- Sr2In5Sn4 (C2/m): DFT-r2SCAN average volume per atom 29 A^3/atom
- NaAuThSe3 (Cmcm): r²SCAN+rVV10 average volume per atom 26 A^3/atom
- Cs2SrFeBr6 (#12): r²SCAN+U+rVV10 average volume per atom 36 A^3/atom
- C13H8F2N4S (#15): r²SCAN+rVV10 average volume per atom 11 A^3/atom
- CuMnAsO6 (#163): r²SCAN+U average volume per atom 9 A^3/atom
- MoFeAl (#107): DFT-r2SCAN average volume per atom 13 A^3/atom
- TiNbMoIr (#216): DFT-r2SCAN average volume per atom 16 A^3/atom
- LiSc3Ru2 (#123): DFT-r2SCAN average volume per atom 19 A^3/atom